Calculated properties

[PBE+D3(BJ)] HfSSe (space group P3m1): density = 7.006 g/cm³, mean distance to the nearest neighbour = 2.579 Å, lattice constant a = 3.656 Å, lattice constant c = 5.927 Å, mean distance from the Hf site to its 6 nearest neighbours = 2.601 Å
[PBEsol] LiMnAs (space group P4/nmm): density = 4.887 g/cm³, mean distance to the nearest neighbour = 2.515 Å, lattice constant a = 3.827 Å, lattice constant c = 6.346 Å, mean distance from the Li site to its 13 nearest neighbours = 2.987 Å; vs experimental value: LiMnAs (LiMnP type, P4/nmm): density = 4.02 g/cm³ (measured density)